DFT results

| Compound | Space group | System | Method | Lattice thermal conductivity along c at 300 K by the Boltzmann equation in HSE06 [W/(m K)] |
|---|---|---|---|---|
| NaMgSb | P4/nmm | temperature: 300 | HSE06 | 1.51 |
| Sc₂SO₆ | P2₁2₁2₁ | temperature: 300 | HSE06 | 4.81 |
| Sr₃Sn₂O₇ | Cmc2₁ | temperature: 300 | HSE06 | 2.96 |
| NaInNb(PO₄)₃ | R3̄ | temperature: 300 | HSE06 | 0.97 |